DFT results

Formula & Space group & Theory & Result & lab value \\
\hline
TlCeP2Se6 & P21/c & r²SCAN+rVV10 shifted to the HSE06 gap & n_∞ 2.54; electronic dielectric constant 6.44; refractive index n (λ = 589 nm) 2.67; long-wavelength birefringence 0.125; birefringence at 589 nm 0.140; photon energy at which the direct absorption coefficient reaches 1 μm⁻¹ 3.19 eV & - \\
LiTaO3 & Cmcm & r²SCAN shifted to the HSE06 gap & n_∞ 2.12; electronic dielectric constant 4.49; refractive index n (λ = 589 nm) 2.18; long-wavelength birefringence 0.037; birefringence at 589 nm 0.043; Abbe coefficient 25 & LiTaO3 (R3c): refractive index 2.175 (single crystal, at 589 nm), electronic permittivity 4.53 (single crystal, along c, 300 K, infrared reflectivity fit), size of the birefringence 0.006 (single crystal, at 589 nm) \\
RbAgNpSe3 & Cmcm & r²SCAN+rVV10 shifted to the HSE06 gap & n_∞ 2.54; electronic dielectric constant 6.46; refractive index n (λ = 589 nm) 3.20; long-wavelength birefringence 0.346; birefringence at 589 nm 1.333; photon energy at which the direct absorption coefficient reaches 1 μm⁻¹ 1.81 eV & - \\
AgRhGeS4 & Imma & r²SCAN shifted to the HSE06 gap & n_∞ 3.24; electronic dielectric constant 10.5; refractive index n (λ = 589 nm) 4.01; long-wavelength birefringence 0.080; birefringence at 589 nm 0.195; photon energy at which the direct absorption coefficient reaches 1 μm⁻¹ 1.70 eV & - \\
BiRhO3 & Cmcm & r²SCAN shifted to the HSE06 gap & n_∞ 2.90; electronic dielectric constant 8.40; refractive index n (λ = 589 nm) 3.26; long-wavelength birefringence 0.198; birefringence at 589 nm 0.293; photon energy at which the direct absorption coefficient reaches 1 μm⁻¹ 2.32 eV & - \\
Li2PbP2O7 & R32 & r²SCAN shifted to the HSE06 gap + SOC & n_∞ 1.66; electronic dielectric constant 2.74; refractive index n (λ = 589 nm) 1.68; long-wavelength birefringence 0.003; birefringence at 589 nm 0.004; Abbe coefficient 38 & - \\
RbLaCo2Cl8 & R-3 & r²SCAN+U+rVV10 shifted to the HSE06 gap & n_∞ 1.74; electronic dielectric constant 3.03; refractive index n (λ = 589 nm) 1.77; long-wavelength birefringence 0.026; birefringence at 589 nm 0.032; Abbe coefficient 36 & - \\
Mg3MnSe4 & Pmn2_1 & r²SCAN+rVV10 shifted to the HSE06 gap & n_∞ 2.14; electronic dielectric constant 4.58; refractive index n (λ = 589 nm) 2.23; long-wavelength birefringence 0.020; birefringence at 589 nm 0.027; Abbe coefficient 17 & - \\